First-principles data

## yttrium tritelluride (Cmcm, No. 63), wavelength: 633, thickness: 10
r2SCAN+rVV10 results
CIE 1976 colour parameter b*: 16
chroma: 24
planar-surface αs: 42 %
visible light transmittance of a film 10 nm thick: 71 %
width of the hyperbolic energy window: 1.92 eV
absolute reflectance anisotropy between polarizations at 633 nm: 56 points

## Zr6S (F222, No. 22), wavelength: 633, thickness: 10
r2SCAN results
CIE 1976 colour parameter b*: 1
chroma: 2
planar-surface αs: 39 %
visible light transmittance of a film 10 nm thick: 21 %
width of the hyperbolic energy window: 0.00 eV
absolute reflectance anisotropy between polarizations at 633 nm: 2 points

## zirconium(III) nitride (P-3m1, No. 164), wavelength: 633, thickness: 10
PBEsol results
CIE 1976 colour parameter b*: 13
chroma: 14
planar-surface αs: 43 %
visible light transmittance of a film 10 nm thick: 58 %
width of the hyperbolic energy window: 0.00 eV
absolute reflectance anisotropy between polarizations at 633 nm: 43 points

## KCa3N12 (P6/mmm), wavelength: 633, thickness: 10
r2SCAN results
CIE 1976 colour parameter b*: -3
chroma: 7
planar-surface αs: 43 %
visible light transmittance of a film 10 nm thick: 68 %
width of the hyperbolic energy window: 1.84 eV
absolute reflectance anisotropy between polarizations at 633 nm: 50 points

## Zr2CN (Fd-3m), wavelength: 633, thickness: 10
PBEsol results
CIE 1976 colour parameter b*: -16
chroma: 19
planar-surface αs: 43 %
visible light transmittance of a film 10 nm thick: 67 %
width of the hyperbolic energy window: 0.00 eV
absolute reflectance anisotropy between polarizations at 633 nm: 0 points

## Ti3O5 (C2/m), wavelength: 555, thickness: 200
r2SCAN results
CIE 1976 colour parameter b*: -13
chroma: 14
planar-surface αs: 75 %
visible light transmittance of a film 200 nm thick: 49 %
width of the hyperbolic energy window: 0.13 eV
absolute reflectance anisotropy between polarizations at 555 nm: 7 points

## Y6Sc7Te14 (R-3, No. 148), wavelength: 633, thickness: 10
r2SCAN results
CIE 1976 colour parameter b*: -20
chroma: 20
planar-surface αs: 54 %
visible light transmittance of a film 10 nm thick: 78 %
width of the hyperbolic energy window: 0.00 eV
absolute reflectance anisotropy between polarizations at 633 nm: 3 points

## La2AlI3 (P-3m1, No. 164), wavelength: 555, thickness: 200
PBEsol results
CIE 1976 colour parameter b*: -3
chroma: 10
planar-surface αs: 70 %
visible light transmittance of a film 200 nm thick: 4 %
width of the hyperbolic energy window: 0.58 eV
absolute reflectance anisotropy between polarizations at 555 nm: 8 points

## Li2CrTi9N12 (Cmmm, No. 65), wavelength: 633, thickness: 10
r2SCAN results
CIE 1976 colour parameter b*: -7
chroma: 7
planar-surface αs: 54 %
visible light transmittance of a film 10 nm thick: 54 %
width of the hyperbolic energy window: 0.00 eV
absolute reflectance anisotropy between polarizations at 633 nm: 7 points

## Hg9Sc2Ge4F24 (P-3, No. 147)
r2SCAN+D4 results
CIE 1976 colour parameter b*: 6
minimum principal-axis plasma energy ħω_p,min: 0.00 eV
intermediate-to-maximum principal plasma frequency ratio: 1
planar-surface αs: 38 %
quasi-static Q_LSPR (−ε1/ε2) at 633 nm: 3.99
reflectivity at 633 nm: 61 %

## SrNd3Te4 (Pm-3m), wavelength: 633, thickness: 10
PBEsol results
CIE 1976 colour parameter b*: -18
chroma: 18
planar-surface αs: 53 %
visible light transmittance of a film 10 nm thick: 76 %
width of the hyperbolic energy window: 0.00 eV
absolute reflectance anisotropy between polarizations at 633 nm: 0 points